Compound & Case & Functional & Remark & Etch product desorption energy [eV] \\
\hline
PbF$_{2}$(111) in the β phase & reaction Pb(CO)* + 2 F* → Pb vacancy + PbF2(CO)(g) at a top Pb atom (originally bonded to 7 F), 1.35 nm² cell & HSE06-D3(BJ)//r2SCAN+rVV10 & not checked against measurements; a state may be metastable; the vacancy's form may be peculiar to r2SCAN+rVV10 & 1.51 \\
fluorinated monoclinic ZrO2(-111), with 18.0 F per nm² & reaction ZrI* + 3 F* → Zr vacancy + ZrF3I(g) at a top Zr atom (originally bonded to 6 F; already out on the surface, 6.4 Å from its lattice site), in a rebuilt form of the surface, 1.33 nm² cell & HSE06-D3(BJ)//r2SCAN+rVV10 & not checked against measurements; the surface has many rebuilt forms, and lower ones may exist; the surface is metastable, as it has a lower form & 2.52 \\
fivefold-coordinated site on FeF$_{3}$(01$\bar{1}$2) & reaction Fe(CH3)* + 2 F* → Fe vacancy + FeF2(CH3)(g) at a top Fe atom (originally bonded to 5 F), 1.33 nm² cell & RPBE//r2SCAN+rVV10 & not checked against measurements; its electronic state is in doubt & 2.05 \\
AgCl(100) & reaction Ag(THF)* + Cl* → Ag vacancy + AgCl(THF)(g) at a top Ag atom (originally bonded to 4 Cl), 1.81 nm² cell & rev-vdW-DF2//r2SCAN+rVV10 & not checked against measurements; the whole slab distorted, so it may not be the real surface & 1.94 \\
β-ZrF$_{4}$(100) with one extra ZrF$_{4}$ unit & reaction Zr(PEt3)* + 4 F* → ZrF4(PEt3)(g) at the added Zr atom (originally bonded to 6 F), 1.54 nm² cell & ωB97M-V//r2SCAN+rVV10 & not checked against measurements; a state may be metastable & 2.63 \\